Calculated properties

- GaAl2BN4 (I-4): PET-MAD-S 1.6 (machine-learned potential) formation energy from the elements -1.15 eV atom⁻¹